Calculated properties

formula	space group	system	method	result
NbW$_{3}$S$_{7}$Se	P3m1	neutral sulfur vacancy (site 4 of 7), 36-atom cell	PBE+D3(BJ)	density of states within about 0.4 eV of the Fermi level 0.195 states/eV per atom
BaSrSi4	C2221	-	PET-MAD-S 1.6 (machine-learned potential)	elastic Debye temperature 323.2 K